Simulation summary

compound & symmetry & method & formation energy [eV per atom] \\
\hline
Cs2Rb2NiPdSe4 & Pmm2 & PBEsol & -0.84 \\
BaSrGa$_{2}$F$_{10}$ & Imm2, #44 & HSE06 & -3.24 \\
TaMoCo$_{4}$ & P-3m1, #164 & PET-OMat-S (machine-learned potential) & -0.11 \\
ReCoIn & I4mm & PBEsol & 0.21 \\